Simulation summary

Compound & Space group & Case & Functional & Remark & Result \\
\hline
(110)-oriented Sc$_{5}$Ag$_{4}$Al surface & P4/mmm & 4.8 Å slab & r2SCAN+D3(BJ) & - & electronic density of states near the Fermi level (within about 0.2 eV) 1.134 states/eV per atom \\
(11$\bar{2}$0)-oriented FePt$_{2}$Au surface & R$\bar{3}$m & 4.1 Å slab & r²SCAN & - & electronic density of states near the Fermi level (within about 0.2 eV) 0.641 states/eV per atom; spin polarisation in the vicinity of the Fermi level -36.95 %; maximum atom-resolved spin moment 3.339 μ_B \\
Nb2Se & P4/nmm & - & r2SCAN+D3(BJ) & - & electronic density of states near the Fermi level (within about 0.2 eV) 0.581 states/eV per atom \\
(001)-oriented VNi$_{3}$ surface & Pmmn & 8.7 Å slab & SOGGA & - & electronic density of states near the Fermi level (within about 0.2 eV) 0.954 states/eV per atom \\
(001)-oriented Mn$_{2}$Ge surface & I4/mmm & 12.3 Å slab & LDA & doubtful & electronic density of states near the Fermi level (within about 0.2 eV) 1.004 states/eV per atom; spin polarisation in the vicinity of the Fermi level -41.38 % \\
(100)-oriented BaCo$_{2}$B$_{2}$ surface & I4/mmm & 12.6 Å slab & HSE12 & - & electronic density of states near the Fermi level (within about 0.2 eV) 0.222 states/eV per atom \\
Ba2NiO4 & I4/mmm & (001) surface, 19.3 Å film & r²SCAN & - & electronic density of states near the Fermi level (within about 0.2 eV) 0.924 states/eV per atom \\
(010)-oriented Sc$_{3}$TeSe surface & P2$_{1}$/m & 7.8 Å slab & PBEsol & - & electronic density of states near the Fermi level (within about 0.2 eV) 1.159 states/eV per atom \\
Zr4CN & I41md & (110) surface, 8.1 Å film & PBEsol & - & electronic density of states near the Fermi level (within about 0.2 eV) 0.928 states/eV per atom \\
FeCoAl2 & Fm-3m & (110) surface, 4.0 Å film & PBEsol & - & electronic density of states near the Fermi level (within about 0.2 eV) 1.100 states/eV per atom; spin polarisation in the vicinity of the Fermi level -56.00 %; maximum atom-resolved spin moment 2.071 μ_B \\
Zr$_{3}$Se & - & slab cut parallel to the (110) plane, film thickness ~8 Å & HSE06 & - & electronic density of states near the Fermi level (within about 0.2 eV) 0.699 states/eV per atom \\
Zr$_{5}$Ag & P4/mmm & - & PBEsol & - & electronic density of states near the Fermi level (within about 0.2 eV) 1.024 states/eV per atom; shear modulus (VRH average) 37.00 GPa; Young's modulus E in the Hill approximation 99.01 GPa; second-order elastic constant C$_{11}$ 154.0 GPa; second-order elastic constant C$_{12}$ 52.61 GPa; second-order elastic constant C$_{13}$ 92.92 GPa \\
(11$\bar{2}$0)-oriented TaAlN$_{2}$ surface & P3m1 & 4.7 Å slab & PBEsol & - & electronic density of states near the Fermi level (within about 0.2 eV) 0.317 states/eV per atom \\
(010)-oriented NbW surface & Amm2 & 11.2 Å slab & HSE06 & doubtful & electronic density of states near the Fermi level (within about 0.2 eV) 0.751 states/eV per atom \\
Ti$_{2}$Ni & - & slab cut parallel to the (101) plane, t$_{film}$ ≈ 14 Å, surface ∥ parent {310}_cubic, outermost Ti → Sc & HSE06 & - & electronic density of states near the Fermi level (within about 0.2 eV) 0.570 states/eV per atom \\
IrCoNi2Al4 & I4mm & (100) surface, 10.0 Å film & r²SCAN & - & electronic density of states near the Fermi level (within about 0.2 eV) 0.501 states/eV per atom \\